{"formula": "interstitial carbon at the asymmetric 35.4° Σ27 grain boundary (1 -4 1)/(-11 -4 5) in face-centred cubic iridium", "case": "position 134 in the MLIP stability order of 148 sites (most stable = 1), coverage of 1.06 solute atoms per nm²", "xc": "LAK + Landauer transport", "remark": "the same calculation in r2SCAN missed its lab check on pure metals' clean boundaries", "ΔγGB (specific resistance change from the clean GB) [fΩ m²]": 0.007, "AR [fΩ m²]": 0.656, "average probability that an electron coming from the (1 -4 1) grain is reflected [%]": 57.2, "average probability that an electron coming from the (-11 -4 5) grain is reflected [%]": 56.4, "Landauer conductance divided by cross-sectional area [×10¹⁵ S/m²]": 0.8655}
{"formula": "Si segregated to the Σ3 (112)[1-10] coherent twin STGB in body-centred cubic W", "case": "sitting substitutionally on W positions, solute excess counted as 8.13 solute atoms per nm²", "xc": "LAK + Landauer transport", "remark": "the same calculation in r2SCAN missed its lab check on pure metals' clean boundaries; the solute changed the boundary's structure; may not be converged", "ΔγGB (specific resistance change from the clean GB) [fΩ m²]": 1.12, "AR [fΩ m²]": 2.23, "average reflection probability R [%]": 62.0, "Landauer conductance divided by cross-sectional area [×10¹⁵ S/m²]": 0.2781}